Simulation summary

Compound	Space group	Functional	Remark	Formation energy per atom [eV/atom]
orthorhombic RhAsTe	Pca2_1	r2SCAN	-	-0.56
tetragonal silver mercury indium telluride (Ag3Hg2In3Te8)	P-4	r2SCAN	-	-0.33
monoclinic strontium indium iodide (SrIn2I4)	C2/m	SevenNet-0 (machine-learned potential)	-	-1.13
trigonal intermetallic Ru5Rh3Pt2	P3m1	MS-B86bl	doubtful: it includes the strain energy of another functional's geometry	0.01
La2PSe	C2/c	HSE06	doubtful: it includes the strain energy of another functional's geometry	-2.08
tetragonal intermetallic Y8Ni4Al3Ga	I4/mmm	SevenNet-l3i5 (machine-learned potential)	-	-0.43
Fe3Co2Ni5	P2/m	PBEsol	-	-0.03
orthorhombic intermetallic Au4InSn2	Pbam	MS-PBEl	doubtful: it includes the strain energy of another functional's geometry	-0.15
triclinic intermetallic Fe4PdNi7	P-1	r2SCAN	-	-0.05
trigonal LiGeBiTe3	P3m1	PBEsol	-	-0.36
orthorhombic intermetallic LaPdSn2	Cmcm	r²SCAN+SOC	doubtful: it includes the strain energy of another functional's geometry	-0.85
monoclinic tin molybdenum platinum selenide (SnMoPtSe6)	Cm	vdW-DF2	doubtful: it includes the strain energy of another functional's geometry	-0.15